First-principles data

Formula; Space group; Case; Method; Remark; Result
reaction CH3C(O)2CHC(CH3)O* + O* → CH3C(O)2CHC(CH2)O* + OH* on the Rh(211) surface; -; -; optB88-vdW//rev-vdW-DF2; the same calculation in rev-vdW-DF2 missed its lab check; ETS − EIS, with the reactants adsorbed separately as the initial state 0.98 eV
an isolated pair of neutral S and Os atoms; -; lowest electronic state found, classical scattering by the repulsive part of the potential, by centre-of-mass energy; scalar-relativistic r2SCAN; not checked against measurements; "momentum-transfer cross section at 100 eV 3.95 Å²; momentum-transfer cross section at 300 eV 2.52 Å²; momentum-transfer cross section at 1000 eV 1.36 Å²; momentum-transfer cross section at 3000 eV 0.697 Å²"
gadolinium-doped wurtzite Ga0.75Sc0.25N (16.7% of cation sites); -; fully relaxed Ga28Sc12Gd8N48 supercell, one special quasi-random structure; LDA; not checked against measurements; electromechanical coupling coefficient k_t² 15.7 %
β-Si3N4; P63/m; S on N's site, charge -3, on the N site with 3 Si at 1.73 to 1.74 Å; r²SCAN; such values missed their lab check; "initial-state N 1s core-level binding energy shift relative to the pristine crystal, averaged over 2 atoms at 3.5 Å from the defect center (higher value of 2 inequivalent site types at that distance) -1.35 eV; N 1s EB(defective) − EB(pristine) in the initial-state picture for an atom 4.0 Å from the defect centre -1.22 eV"
NbO(NH2)3⁻(g) → Nb(NH2)3⁻(g) + O(g); -; -; ωB97M-V//ωB97X-D3(BJ); "not checked against measurements; a ground state's spin is unsure"; ΔE_diss(0 K) 7.80 eV
amorphous oxide with a metal composition of In:Ga:Zn = 5:1:6; -; "In atom (bonded to 6 O; 2.82 Å from the defect) at interstitial H (charge -1; as a hydroxyl; nearest metals Zn at 2.3 Å, Zn at 2.4 Å, Zn at 2.8 Å, Zn at 2.8 Å and In at 2.8 Å)"; HSE06 on r2SCAN geometries; "such values missed their lab check, which had only other elements; a learned potential made the glass; it may ionize in a larger cell; metals trap two of the electrons, and in HSE06 such forms are almost never as stable as charge +1; includes a lasting rearrangement of the glass"; ¹¹⁵In NMR quadrupolar coupling parameter C_Q 188 MHz
reaction YHCl2(g) + e⁻ → YCl2⁻(g) + H(g); -; -; B2GP-PLYP-D3(BJ)//ωB97X-D3(BJ); not checked against measurements; thermodynamic threshold energy at 0 K 1.33 eV
amorphous In-Zn-O with In:Zn = 5:1; -; "In atom (with a share of the trapped electrons; neighbours O at 2.13, 2.28 and 2.31 Å; nearest metal In at 3.19 Å; 3.54 Å from the defect) at interstitial H (charge -1; as a hydroxyl; nearest metals Zn at 2.4 Å, Zn at 2.5 Å, In at 2.7 Å, In at 2.7 Å and In at 3.5 Å)"; LAK ΔSCF on r2SCAN geometries; "not checked against measurements; a learned potential made the glass; it may ionize in a larger cell; metals trap two of the electrons, and in HSE06 such forms are almost never as stable as charge +1; includes a lasting rearrangement of the glass; without the cell's charged background, about 0.2 eV higher per unit of positive charge"; In 3d binding energy relative to the average for indium in the defect-free film -0.41 eV
amorphous silicon oxycarbide with 9% C and no H (modelled as Si42C10O64); -; reaction Si-O + HCl → Si-Cl + H-O of one molecule with one Si-O bond, at one 1.66 Å bond picked as typical, with the attacked Si bonded to 3 O and 1 C, and the leaving O to 2 Si at an angle of 129° to the bond, with the molecule beside it, before it reacts; r2SCAN+rVV10; the glass is a bond-switching model; "Bader charge on the attacked Si atom 3.14 e; net Bader charge on the departing O -1.63 e; partial charge (Bader) on the molecule's Cl -0.35 e; Bader charge on the transferred H atom 0.36 e"
α-alumina; -; point defect Mo_Al, energetically preferred configuration in each charge state; DD-r2SCAN; "the supercell may bias an open shell's anisotropy; not checked against measurements"; "min eig(Pij), elastic dipole tensor, q = -1, EF − E_VBM = 0 (positive for expansion) 9.9 eV; intermediate principal value of the elastic dipole tensor (positive = expansive) for charge state -1, Fermi level at the VBM 24.1 eV; maximum principal elastic dipole, charge -1, EF − E_VBM = 0 (positive for expansion) 24.1 eV"
the gas-phase reaction Pt(CH3)2(CO)2 → Pt(CH3)2(CO) + CO; -; -; a collision-limit estimate on PBE0-D3(BJ) with Lindemann falloff; not checked against measurements; log10 of the upper-bound first-order rate constant (s⁻¹) at 300 °C under 100 Pa of N2 3.3
underdense amorphous InGaZnO4 of density 4.75 g/cm³; -; "Ga atom (bonded to 4 O; 3.70 Å from the defect) at an O vacancy holding two H (charge +2; as one H on metal and a hydroxyl; the missing O was bonded to 1 In, 1 Ga and 1 Zn; nearest metals Ga at 1.8 Å, In at 2.1 Å, Zn at 2.6 Å, Ga at 3.1 Å and Zn at 3.8 Å)"; r²SCAN; "such values missed their lab check; a learned potential made the glass"; "C_Q(⁷¹Ga) 21.5 MHz; asymmetry parameter η of the electric field gradient tensor 0.81"
gaseous SnH2I; -; name: dihydridoiodotin; ωB97M-V without VV10//ωB97X-D3(BJ); not checked against measurements; orientationally averaged static electronic polarizability 12.1 Å3
OH overlayer on Ir(211); -; slab cell with a surface area of 1.09 nm²; rev-vdW-DF2; at best metastable in rev-vdW-DF2; average formation energy per adsorbed species at 11.0 per square nanometre, relative to H2O and H2 in the gas phase -0.29 eV
aqueous conversion of [Cd(SO4)(H2O)5] (octahedral, singlet, ligand bound by 1 sulfuryl O) to [Cd(SO4)(H2O)4] (trigonal bipyramidal, singlet, ligand bound by 1 sulfuryl O); -; "balanced by liquid water; ligand, in any protonation state: sulfate"; PBE0-D3(BJ)/SMD//B3LYP-D4 with no outer waters; not checked against measurements; ΔG⦵ at 25 °C 11.4 kJ/mol
MoP; P-6m2; averaged over orientations, single crystal with fully diffuse surfaces; RPBE + a Boltzmann size-effect model; "not checked against measurements; its bulk resistivity comes from a calculation that missed its lab check"; "ρ_film (5 nm, 295 K) 22.7 micro-ohm cm; ρ_film (10 nm, 295 K) 17.3 micro-ohm cm; ρ_film (20 nm, 295 K) 14.4 micro-ohm cm; ρ_film (50 nm, 295 K) 12.7 micro-ohm cm"
gaseous SnMe3(OSiMe3); -; name: trimethyl(trimethylsiloxo)tin; ωB97M-V//ωB97X-D3(BJ); -; E(cation//cation) − E(cation//neutral) -0.66 eV
layered hexagonal (held flat) AlN with Cr on 16.7% of the cation sites; -; stress-free, one quasi-random Al40Cr8N48 cell; r2SCAN+rVV10; an electronic state is unsure; "mean qB(Al) 2.53 e; mean qB(Cr) 1.59 e; mean qB(N) -2.37 e"
zinc-blende gallium arsenide; -; V_Ga-N_As complex, charge -2, spin 1/2, about C1 symmetry, nucleus: As with 4 Ga at 2.45 to 2.50 Å, 4.16 Å from the atom with the most spin; DD-PBE0 on HSE06 geometries; -; "⁷⁵As NQCC 13.4 MHz; Voronoi spin population of the atom 0.041 electrons"
single Ru atom adsorbed on Mo(100); -; -; r2SCAN+rVV10; "this method missed its lab check on barriers; the slab's magnetism may be an artefact"; "second-lowest directional hopping barrier for surface diffusion 1.320 eV; activation barrier for atomic exchange between the adatom and the surface layer 1.155 eV"
zinc-blende silicon carbide; -; point defect Mn_Si, energetically preferred configuration in each charge state; HSE06; not checked against measurements; "min eig(Pij), elastic dipole tensor, q = -1, EF − E_VBM = 0 (positive for expansion) 2.4 eV; intermediate principal value of the elastic dipole tensor (positive = expansive) for charge state -1, Fermi level at the VBM 9.7 eV; maximum principal elastic dipole, charge -1, EF − E_VBM = 0 (positive for expansion) 9.7 eV"
tetragonal P42/nmc Hf0.5Zr0.5O2 co-doped with V on 6.25% of cation sites and N on 3.12% of anion sites; -; fully relaxed Hf15Zr15V2O62N2 supercell, one special quasi-random structure; r²SCAN; "not checked against measurements; the tetragonal cell is distorted, and is tetragonal only on average; the cell is held, and may deform if free; the atoms moved further after the cell was relaxed, which leaves some stress"; average ion-clamped dielectric constant ε∞ 5.08
rutile TiO2 with 1 Ge for Ti in 8 formula units; -; stress-free, space group C2/m, the ideal rutile cell's axes a ≤ b, single domain at 0 K and fixed strain; r2SCAN+rVV10 with PBEsol's Born charges and ε∞; "this method missed its lab check; undoped rutile TiO2 comes out much too soft"; "smallest principal component of the static permittivity tensor 117; intermediate principal static relative permittivity 138; highest principal value of the static permittivity tensor 154"
gas-phase dissociation TiCpBr2 → TiCpBr + Br; -; -; r2SCAN-D4//ωB97X-D3(BJ); not checked against measurements; BDE at 0 K 3.93 eV